Computed values

According to r²SCAN, a substitutional Au impurity at the Pd site in hexagonal Zr-Pt-Pd-Al compound Zr$_{2}$PtPdAl$_{2}$ in P-6m2 (1 of 6 replaced) has a density of states within about 0.4 eV of the Fermi energy of 0.597 states/eV per atom. At the GGA-PBEsol level, orthorhombic yttrium germanide (Y$_{5}$Ge$_{6}$) in Cmmm shows a density of states within about 0.4 eV of the Fermi energy of 0.449 states/eV per atom. At the DD-PBE0 level, Ca substituting for Ba (9-fold site) in Ba3Hf2O7 in I4/mmm (1 in 6) shows a calculated maximum gap around the Fermi energy of 5.694 eV and a calculated energy of the lowest unoccupied state relative to the highest occupied state of 5.694 eV. At the LDA level, Mo substituting for Ti in Ti2CGe in R-3m (1 in 14) shows a density of states within about 0.4 eV of the Fermi energy of 0.564 states/eV per atom. According to PET-MAD-S 1.6 (machine-learned potential), Nb4B2SnS in P-6m2 has a formation energy of -0.8 eV/atom. According to r²SCAN, substitutional Mo in platinum (1 of 27 replaced) (remark: doubtful) has a substitution energy E$_{sub}$ of -1.7 eV. At the SG4 level, a neutral Ba vacancy (site 1 of 2) in Ba2AgCu in R3m (28-atom cell, from the pure elements) (remark: doubtful: it includes the strain energy of another functional's geometry) shows a formation energy E$_{f}$ of 2.0 eV. According to HSEsol, the (110) surface of CaHf4Zn5 in P4/mmm (9.4 Å film) has a workfunction of 4.0 eV. According to PET-OMAD-S (machine-learned potential), monoclinic Pd-Ag-Sn compound Pd$_{2}$AgSn$_{8}$ in C2/m has an atomic volume of 23 Å^3/atom. According to LDA, the neutral F interstitial in orthorhombic cesium manganese selenide (Cs$_{2}$MnSe$_{2}$) in Ibam (30-atom host supercell) (remark: not the ground state) has a total spin moment per cell of 29 μ_B and a maximum local spin moment of 4.651 μ_B. At the PET-MAD-S 1.6 (machine-learned potential) level, monoclinic Ba-Pd-Ga compound Ba$_{2}$PdGa$_{2}$ in C2/m shows a polycrystalline shear modulus in the Voigt-Reuss-Hill approximation of 12.14 GPa, a Young's modulus (Voigt–Reuss–Hill average) of 32.54 GPa, a Poisson's ratio (Hill) of 0.340, a speed of sound (longitudinal, polycrystalline) of 2.917 km/s, a S-wave velocity of the polycrystalline material of 1.436 km/s and a θ$_{D}$ from the mean sound velocity of 155.6 K. According to GGA-PBEsol, Ag substituting for Hg (site 1 of 2) in LiHg2AlSe4 in I-4 (1 in 10) (remark: doubtful) has a substitution energy E$_{sub}$ of 1.0 eV. According to GGA-PBEsol, a substitutional Ce impurity at the Ti site in cubic Laves phase TiCo$_{2}$ (1 of 8 replaced) has a density of states within about 0.4 eV of the Fermi energy of 1.411 states/eV per atom. At the r2SCAN+rVV10 level, monoclinic W$_{2}$SnS$_{5}$Te in Cm shows a lattice parameter a of 17.26 Å, a lattice parameter b of 3.341 Å, a lattice parameter c of 7.174 Å, a calculated density of 6.573 g/cm3, an avg. NN distance r$_{NN}$ of 2.471 Å and a β (conventional cell) of 109.0 degrees. At the TM level, rhombohedral potassium gold arsenide (K$_{3}$Au$_{3}$As$_{2}$) in R-3m shows a calculated maximum gap around the Fermi energy of 1.058 eV and a calculated energy of the lowest unoccupied state relative to the highest occupied state of 1.058 eV. At the GGA-PBEsol level, the neutral H interstitial in tetragonal zirconium iridium nickel silicide (Zr$_{2}$IrNi$_{3}$Si$_{4}$) in P-4m2 (relative to the pure elements, supercell of 40 atoms) shows a formation energy E$_{f}$ of 0.6 eV. According to r2SCAN+rVV10, orthorhombic Hf-Zr-Co compound Hf$_{2}$ZrCo in Cmc2$_{1}$ has a formation energy of -0.1 eV/atom. At the r2SCAN+rVV10 level, a substitutional N impurity at the S site (site 4 of 8) in triclinic tantalum tungsten tin sulfide (Ta$_{2}$WSnS$_{8}$) in P1 (1 of 16 replaced) shows a density of states within about 0.4 eV of the Fermi energy of 0.296 states/eV per atom. At the r²SCAN level, a substitutional Sb impurity at the Pb site in monoclinic lead hafnate in P2$_{1}$/m (12.5% Sb doping) shows a lattice parameter a of 5.363 Å, a lattice parameter b of 3.413 Å, a lattice parameter c of 8.227 Å, an average distance from the dopant site to its 4 nearest neighbors of 2.099 Å and a relative change in volume per atom of -1.591 %. According to r²SCAN, the (1 0 0) surface of tetragonal Pt-Cu-Al compound Pt$_{2}$CuAl in I4/mmm (6.0-Å-thick slab) has an E$_{surf}$ of 2.0 J/m^2. At the HSE06+D3(BJ) level, N substituting for S (site 1 of 3) in VPt3S3Se5 in Cm (16.7% N) shows a total spin moment per cell of 1.599 μ_B and a maximum local spin moment of 1.266 μ_B. At the GGA-PBEsol level, orthorhombic niobium tantalum cobalt silicide (Nb$_{3}$TaCo$_{4}$Si$_{4}$) in Pmm2 shows an atomic volume of 13 Å^3/atom. According to r²SCAN, a neutral Ge vacancy in Nb2BGe in P63/mmc (32-atom cell, from the pure elements) (remark: doubtful) has a formation energy E$_{f}$ of 2.5 eV. At the N12-SX level, a two-dimensional crystal of rhombohedral HfTiSnS₆ in R3, #146 (1-layer-thick film) shows a calculated E$_{g}$ of 1.4 eV.